Computed values

InGaZnO$_{4}$ quenched into the amorphous state at 270 K ps⁻¹, O atom (of a hydroxyl; neighbours Zn at 1.94 Å (which has 4 O), Ga at 2.13 Å (5 O), In at 2.39 Å (6 O); H at 0.991 Å; 0.99 Å from the defect) at interstitial H (charge -1; as a hydroxyl; nearest metals Zn at 2.1 Å, Ga at 2.3 Å, Ga at 2.5 Å, In at 2.9 Å and In at 3.2 Å)
functional: r2SCAN ΔSCF
remark: a learned potential made the glass; metals trap two of the electrons, and in HSE06 such forms are almost never as stable as charge +1; includes a lasting rearrangement of the glass; without the cell's charged background, about 0.2 eV higher per unit of positive charge
O 1s core-level binding energy shift relative to the O average in the defect-free film: 1.23 eV